Simulation summary

1. CoFeGa in P3̄m1, no. 164: DFT (r2SCAN) E_form -0.1 eV/atom
2. Cs₃H₅Mn in I4/mcm, no. 140: DFT (r2SCAN) calculated bandgap energy 2.5 eV